Computed values

NiBa4SbO8 (Cmmm) | SOGGA11 | largest atomic spin magnetic moment 0.816 Bohr magnetons
CrInScF6(100) (C2), thickness t = 5.8 Å | r²SCAN+rVV10 | largest atomic spin magnetic moment 3.262 Bohr magnetons
SrSiO3 (Pm-3m), Mo substituting for Si, 1-in-8 replacement | r²SCAN (remark: doubtful: differences from other cells or methods may come from unequal k-meshes, smearings or other settings) | largest atomic spin magnetic moment 1.224 Bohr magnetons
trigonal NbLiO3, As substituting for Li, 1-in-8 replacement | BEEF-vdW | largest atomic spin magnetic moment 0.454 Bohr magnetons